Calculated properties

crystal	system	theory	remark	result
amorphous HfO2 with 6.7 OH per nm²	recoil ejection of Hf(OH) from the surface, kick along the outward normal to the group Hf(OH) as a whole, which has 5 Hf-O bonds to the surface and whose Hf lies 3.64 Å below the highest atom, 1.19 nm² cell at 0 K, one trajectory after a recoil of 21.96 eV	r2SCAN molecular dynamics	may be off, as the trajectory didn't conserve energy well; a learned potential made the glass	gain in potential energy (at 11.8 fs) 1.79 eV; gain in potential energy (at 23.8 fs) 4.44 eV; gain in potential energy (at 35.8 fs) 6.25 eV; gain in potential energy (at 50.8 fs) 8.01 eV; gain in potential energy (at 65.8 fs) 9.66 eV; gain in potential energy (at 83.31 fs) 10.74 eV
bare Si(100), with buckled dimers (p(2×2))	one impact of a neutral 25 eV C atom, incident along the normal, on a line that passes 1.79 Å from Si at the top and 0.84 Å from Si 1.4 Å below the top, slab at 0 K, depths below the host's highest atom, negative above it	r2SCAN molecular dynamics	one trajectory, not a mean	gain in potential energy (at 0.4 fs) -0.31 eV; gain in potential energy (at 3.6 fs) -0.72 eV; gain in potential energy (at 6.6 fs) -1.46 eV; gain in potential energy (at 9.7 fs) -2.56 eV; gain in potential energy (at 12.6 fs) -3.64 eV; gain in potential energy (at 15.6 fs) -2.39 eV